Calculated properties

Hf1 O3 Sr1 (Cmcm) / TASK / computed largest energy gap near the Fermi level: 5.396 eV / computed highest occupied to lowest unoccupied eigenvalue gap: 5.396 eV; vs observed: Hf1 O3 Sr1 (cubic perovskite, Pm-3m): band gap = 6.1 eV